DFT results

Compound & Space group & System & Theory & Remark & Result \\
\hline
gaseous bis(1-dimethylamino-2-propoxo)nickel (Ni(dmap)2) & - & C atom (bonded to 3 H and C; one of 2 alike), isolated molecule & HSE06 ΔSCF on r2SCAN+rVV10 geometries & its lab check passed, but lacked some of these elements & C 1s BE (vs. E$_{vac}$, one-point calibration to experiment) 289.87 eV; XPS chemical shift of C 1s vs. C bonded to 4 H in CH$_4$(g) -0.97 eV \\
orthorhombic HfO2(100) on amorphous SiO2 & - & mean line of the regular Hf atoms inside the orthorhombic HfO2 in a stack & HSE06 ΔSCF & one small model of the interface & difference of the Hf 4f binding energy from that of gaseous HfF4 (the solid's counted from the valence band maximum of orthorhombic HfO2, and the gas's from the vacuum level) -11.65 eV \\
B at the symmetric [1$\bar{1}$00] tilt grain boundary with (11$\bar{2}$3) boundary plane in hcp Ru & - & one solute per 0.83 nm² of boundary area & PBEsol & only its sign in r2SCAN was checked against measurements & free-surface minus interface segregation energy per solute atom (Rice-Wang, negative = embrittling), with the most stable site on either fracture surface 0.21 eV \\
amorphous Ga-Zn-O with Ga:Zn = 5:1 & - & O atom (bonded to 1 Ga and 2 Zn; to 2 Ga and 2 Zn without the defect; 2.67 Å from the defect) at an O vacancy holding two H (charge +2; as one H on metal and a hydroxyl; the missing O was bonded to 2 Ga and 2 Zn; nearest metals Ga at 1.8 Å, Zn at 2.2 Å, Ga at 2.3 Å, Zn at 2.5 Å and Ga at 3.2 Å) & LAK on r2SCAN geometries & such values missed their lab check; a learned potential made the glass & ¹⁷O C_Q -4.13 MHz \\
gas-phase dissociative ionization e⁻ + P(NMe2) → P⁺ + NMe2 + 2 e⁻ & - & - & CCSD(T)//ωB97X-D3(BJ) & not checked against measurements; spin-contaminated & reaction threshold energy from thermochemistry at 0 K 13.26 eV \\
rhombohedral Sb2Te3 & R-3m & vanadium (V, which isn't a vacancy) on Sb's site & r2SCAN+rVV10 & - & number of unpaired spins in charge state -1 3; V local moment for q = -1 (PAW sphere) 2.52 Bohr magnetons \\
β-Si3N4(0001) with 6.0 NH2 and 6.0 NH per nm² & - & N atom (in C6H18HfN3; bonded to 2 C and Hf; one of 2 alike) of the adsorbed product of the step N-Hf(NEtMe)3* + NH3 → N-Hf(NH2)(NEtMe)2* + HNEtMe (earlier: Hf(NEtMe)4 binds at N-H and loses NEtMe as HNEtMe), coverage 0.67 per nm² & HSE06 ΔSCF on r2SCAN+rVV10 geometries & not checked against measurements; the product may have lower forms & N 1s core-level shift relative to N bonded to 2 C and one Hf in gas-phase Hf(NEtMe)4 -1.71 eV \\
TiN & Fm$\bar{3}$m & substitutional V on the Ti site at the maximum of the generalized stacking fault energy (GSFE) curve for 1/2[1$\bar{1}$0] slip on the (110) plane & r²SCAN & not checked against measurements & segregation energy at the site closest to the fault plane (negative = bound) -0.091 eV \\